Formula  Case  Functional  Remark  Initial-state contribution to the Hf 4f7/2 core-level shift relative to the substrate peak [eV]
hydroxylated monoclinic HfO2(-111), with 2.3 terminal OH and 2.3 bridging OH per nm²  surface Hf atom (bonded to 6 O, and to O of the adsorbate; 1.9 Å below the adsorbate-free surface's top heavy atom; one of 2 alike) beside the adsorbed product of the step Cr(CO)6 → Cr(CO)5* + CO, coverage 0.76 per nm²  r2SCAN ΔSCF on r2SCAN+rVV10 geometries  its lab check passed, but had no case like this; the product may have lower forms; less sure for a transition metal in a compound  0.13